First-principles data

Compound & Space group & Case & Theory & Remark & Result \\
\hline
rock-salt BaTe & Fm-3m & interstitial Te & r2SCAN+rVV10 with HSE06 band edges & - & transition level above valence band (+2/+1) 0.27 eV; transition level below conduction band (+2/+1) 2.03 eV; transition level above valence band (+1/0) 0.29 eV; transition level below conduction band (+1/0) 2.01 eV \\
wurtzite beryllia & - & Ga–vacancy pair moving on the Be sublattice, charge state -1 & RPA+ on HSE06's orbitals & this method missed its lab check & migration barrier (within the (0 0 1) plane) 1.87 eV \\